Simulation summary

compound; space group; system; theory; Eg (G0W0+SOC, starting from r2SCAN+U) [eV]; energy separation between spin-up and spin-down CBMs from one-shot GW on r2SCAN+U with spin-orbit interaction [eV]
CaCuPt2O6; Cmmm, No. 65; start: r²SCAN+U; G0W0 from r2SCAN+U with spin-orbit coupling; 1.90; 0.00